Calculated properties

Compound, Symmetry, System, Theory, Remark, Surface formation energy [J/m2]
TaAs (tantalum monoarsenide), "I41md, no. 109", (110)-oriented surface, r2SCAN, -, 2.05
Bi4CaFr4Sr3, "Pm, no. 6", (101)-oriented surface, r2SCAN+rVV10, may be polar, 0.45
Th7Hf3O20, P1, (-311) surface, r2SCAN, -, 1.02
MgOs2O6, P321, (11-21) surface, r2SCAN, -, 1.62
BaBiIn, "P3m1, no. 156", (10-11)-oriented surface, r2SCAN+rVV10, may be polar, 0.56
MnSnO3 (manganese metastannate), "R3c, no. 161", (01-12)-oriented surface, r2SCAN+U, may be polar, 1.40
Nb5O15Sr4, "C2/m, no. 12", (111)-oriented surface, r2SCAN, -, 1.16
CoNi3Si8, Pm-3m, "(221) surface, no spin", r2SCAN, -, 1.49